Computed values

crystal; symmetry; case; functional; remark; result; experiment
D019 Ti3In; P63/mmc; Mn substituting for In, 1 in 6; r²SCAN; doubtful: the cells may be in different spin or electronic states, so their differences needn't come from the stated change; density of states within about 0.4 eV of the Fermi level 1.034 states/eV per atom; -
Rb₂K₂BeAs₂(11-20); R-3m; film 11.4 angstroms in thickness; HSE; -; "mean distance to the nearest neighbour 2.781 Å; distance between the film's outermost nuclei 8.883 Å; shortest distance between two atoms 2.074 Å"; -
Zr₂In(11-20); P6₃/mmc; film 10.0 angstroms in thickness; optB88-vdW; -; surface energy 1.56 J/m2; -
Sc₄InGeC₂(11-20); P-6m2; film 4.9 angstroms in thickness; HSE; doubtful: it includes the strain energy of another functional's geometry; surface energy 1.58 J/m2; -
L12 Fe₃Ga; -; -; GGA-PBEsol; -; "elastic constant C44 137.3 GPa; largest spin moment on one atom 2.344 μB; Poisson's ratio (Hill average) 0.339"; Fe3Ga (Fm-3m): ordered moment = 1.5 μB (for Fe, 298 K, site A)
ordered Zr₀.₈Ti₀.₂C(001); I4/mmm; film 11.5 angstroms in thickness; r²SCAN; -; calculated band gap 0.00 eV; -
CsRb2LaF6; C2/m; (010) surface, 14.0 Å film; GGA-PBEsol; -; surface energy 0.17 J/m2; -
Al3BP3As; Pmm2; (010) surface, 9.3 Å film; N12-SX; -; calculated smallest direct gap 1.457 eV; -